DFT results

(0001)-oriented α-Al2O3 with a hydroxylated surface (15.3 bridging OH sites/nm²), ordered monolayer of the silanetriol C12H28O3Si (O-H* + R-Si(OH)3 → O-Si(OH)2R* + H2O, R = dodecyl) by rev-vdW-DF2 (remark: not checked against measurements; the silanes aren't cross-linked; a small difference, which magnifies errors) -> reaction energy per added molecule (on going from 3.41 to 5.11 per nm², negative if favourable) 0.0 eV
OH-terminated amorphous SiO2 (4.1 OH nm⁻²), inhibitor layer of hexanethiol (bound by HexSH + OH* → C6H13S* + H2O), 1.45 nm² surface unit cell by ωB97M-V//r2SCAN+rVV10 (remark: r2SCAN+rVV10 missed its lab check on layers' densities and losses; one patch of a glass that a learned potential made; the slab has a lower form; this layer may not form) -> reaction energy per added molecule (from 0 to 0.7 per nm²) -0.08 eV, reaction energy per added molecule (from 0.7 to 1.4 per nm²) 0.25 eV, reaction energy per added molecule (from 1.4 to 2.1 per nm²) 0.09 eV, reaction energy per added molecule (from 2.1 to 2.8 per nm²) 0.29 eV